Simulation summary

[harmonic transition-state theory on r2SCAN+rVV10//rev-vdW-DF2] acac-release step BHOC(CH₃)(CHC(CH₃)(O))* ⟶ acac* + BH* at the Ru(101̄5) surface, acac: acetylacetonate (remark: the same calculation in rev-vdW-DF2 missed its lab check on barriers): 200 °C forward rate constant, log10(k/s⁻¹) = 7.6, 300 °C forward rate constant, log10(k/s⁻¹) = 8.6, 400 °C forward rate constant, log10(k/s⁻¹) = 9.3, log10(k_rev/s⁻¹) at 300 °C, per site at unit coverages = 5.6
[harmonic transition-state theory on rev-vdW-DF2] the reaction MoO2I2* + AlH2* → AlH2I* + MoO2I* on Mo(110) (remark: this method missed its lab check on barriers; no saddle, and the path may rise further): log10 of the forward reaction rate per site in s⁻¹ at unit coverages and 200 °C = -0.2, log10 of the forward reaction rate per site in s⁻¹ at unit coverages and 300 °C = 1.9, log10 of the forward reaction rate per site in s⁻¹ at unit coverages and 400 °C = 3.4